DFT results

We ran rev-vdW-DF2 on a 2D form of orthorhombic PdS2 (1-layer) and found that its formation energy is -0.26 eV per atom.
We ran r2SCAN on orthorhombic BaAg2VS4 (I222) (remark: doubtful: it includes the strain energy of another functional's geometry) and found that its formation energy is -1.07 eV per atom.
When tetragonal Cr2Rh3 (I4/mmm) is calculated with PBEsol, the formation energy is -0.08 eV per atom.
We ran PBEsol on Hf2NbGe (P4/mmm) and found that its formation energy is -0.38 eV per atom.
We ran MACE-MPA-0 (machine-learned potential) on D022 MoNi3 and found that its formation energy is -0.07 eV per atom.
When tetragonal VW8 (I4/mmm) is calculated with SOGGA (remark: doubtful: it includes the strain energy of another functional's geometry), the formation energy is -0.04 eV per atom.
When trigonal TiAg2F8 (P-3m1) is calculated with LDA (remark: doubtful: it includes the strain energy of another functional's geometry), the formation energy is -2.21 eV per atom.
When Ba6Ni2S3O5 (C2) is calculated with PBEsol, the formation energy is -1.92 eV per atom.
When K2In2AsP (P-1) is calculated with HSE06, the formation energy is -0.48 eV per atom.
When monoclinic Ga2AlAs3 (Cc) is calculated with PBEsol, the formation energy is -0.35 eV per atom.
When orthorhombic Sc3RhGaAl2Ge2 (Amm2) is calculated with rev-vdW-DF2 (remark: doubtful: it includes the strain energy of another functional's geometry), the formation energy is -0.83 eV per atom.
We ran r2SCAN on monoclinic La5Ta2O12 (C2/m) and found that its formation energy is -3.62 eV per atom.